According to PBEsol, Zn_Ge in Ni2Ge (space group P63/mmc, No. 194) (1 out of 12) has a density of states within about 0.4 eV of the Fermi level of 0.572 states/eV per atom.
At the r2SCAN level, Mg2AuIn (space group P4/mmm) shows a density of states within about 0.4 eV of the Fermi level of 0.329 states/eV per atom.
According to r2SCAN, W_V in VIr6Rh (space group P4/mmm, No. 123) (1 out of 4) has a density of states within about 0.4 eV of the Fermi level of 0.880 states/eV per atom.
According to MS-B86bl, In_Pd (4-fold site) in Sc2IrPd3Si4 (space group C222, No. 21) (1 out of 9) has a density of states within about 0.4 eV of the Fermi level of 0.421 states/eV per atom.
According to MS-PBEl, TaMoCo3Al7 (space group P1, No. 1) has a density of states within about 0.4 eV of the Fermi level of 0.663 states/eV per atom.
According to SCAN+rVV10, V substituting for Hf in HfAsP (space group P4/nmm) (1 in 8) has a density of states within about 0.4 eV of the Fermi level of 0.306 states/eV per atom.
At the HSE06 level, Ru_Ir (site 2 of 3) in CrIr5 (space group P4/mmm, No. 123) (1 out of 45) shows a density of states within about 0.4 eV of the Fermi level of 0.683 states/eV per atom.
At the BLYP level, Ta4Mo3Ir (space group Pmmm, No. 47) shows a density of states within about 0.4 eV of the Fermi level of 0.545 states/eV per atom.
At the vdW-DF-cx level, Y2SiGe2 (space group C2/m, No. 12) shows a density of states within about 0.4 eV of the Fermi level of 0.342 states/eV per atom.
At the HSE06 level, Rb_Sr (site 2 of 2) in Sr3Ti2RuO9 (space group P-3m1, No. 164) (1 out of 6) shows a density of states within about 0.4 eV of the Fermi level of 0.076 states/eV per atom, a spin polarisation near the Fermi level of -99.90 %, a net spin moment of the cell of 5 μB and a largest spin moment on one atom of 1.737 μB.
According to OFR2, MgLaSb2 (space group P4/nmm) has a density of states within about 0.4 eV of the Fermi level of 0.455 states/eV per atom.
At the HSE06 level, Al_B in FeB-type TiB (1 out of 16) shows a density of states within about 0.4 eV of the Fermi level of 0.353 states/eV per atom.
According to r2SCAN, a neutral Al vacancy (10-fold site) in SrAl (space group Cmcm) (32-atom cell) has a density of states within about 0.4 eV of the Fermi level of 0.679 states/eV per atom.
According to HSE06, Vac_Ta (q = 0) (site 1 of 2) in TaSi2C3 (space group Cm, No. 8) (36 atoms per supercell) has a density of states within about 0.4 eV of the Fermi level of 0.140 states/eV per atom.
At the LDA level, Vac_W (q = 0) in TiW2 (space group Fd-3m, No. 227) (24 atoms per supercell) shows a density of states within about 0.4 eV of the Fermi level of 0.813 states/eV per atom.
According to rVV10, F_O in OsOCl2 (space group Immm, No. 71) (1 out of 9) (remark: doubtful) has a density of states within about 0.4 eV of the Fermi level of 0.273 states/eV per atom.
According to r2SCAN, a neutral H interstitial in Cu6CrO8 (space group Fm-3m) (30-atom cell) (remark: doubtful: the cells may be in different spin or electronic states, so their differences needn't come from the stated change) has a density of states within about 0.4 eV of the Fermi level of 0.264 states/eV per atom, a spin polarisation near the Fermi level of 11.41 %, a net spin moment of the cell of 4.19 μB and a largest spin moment on one atom of 2.635 μB.
At the PBEsol level, C_i (q = 0) in Co2Pt2Ni3 (space group C2/m, No. 12) (28 atoms per supercell) shows a density of states within about 0.4 eV of the Fermi level of 1.213 states/eV per atom, a spin polarisation near the Fermi level of -51.66 %, a net spin moment of the cell of 22.2 μB and a largest spin moment on one atom of 1.815 μB.
According to r2SCAN, a neutral Mg-on-La antisite in MgLaSn6 (space group P4/mmm) (32-atom cell) has a density of states within about 0.4 eV of the Fermi level of 0.434 states/eV per atom.
At the r2SCAN+SOC level, Ga substituting for Sn in La6SnBi (space group P4/mmm) (1 in 4) shows a density of states within about 0.4 eV of the Fermi level of 1.184 states/eV per atom.
At the HSE06+D3(BJ) level, W2TiMoS8 (space group Pmm2, No. 25) shows a density of states within about 0.4 eV of the Fermi level of 0.169 states/eV per atom.
According to TASK, NiHfAs2 (space group Pnma, No. 62) has a density of states within about 0.4 eV of the Fermi level of 0.427 states/eV per atom.
According to r2SCAN, Na_Mo in VMoO5 (space group P4/n, No. 85) (1 out of 4) has a density of states within about 0.4 eV of the Fermi level of 0.217 states/eV per atom, a spin polarisation near the Fermi level of -54.99 %, a net spin moment of the cell of 1.001 μB and a largest spin moment on one atom of 0.128 μB.
At the GFN1-xTB (tight binding) level, Ga_Sn in SnGe11 (space group C222, No. 21) (1 out of 4) shows a density of states within about 0.4 eV of the Fermi level of 0.121 states/eV per atom.